Computed values

B3LYP-D4/C-PCM with no outer waters gives [Co(C9H6NO)(H2O)4]⁺(aq) (octahedral, quartet, ligand bound by 1 phenolic O and 1 ring N; ligand, in any protonation state: 8-hydroxyquinolinate) a bond length from Co to the phenolic O of the ligand of 2.029 Å, a r(Co–N_ring) of 2.105 Å, a minimum Co–O(H2O) bond distance of 2.155 Å and a largest Co–O_w bond distance of 2.167 Å.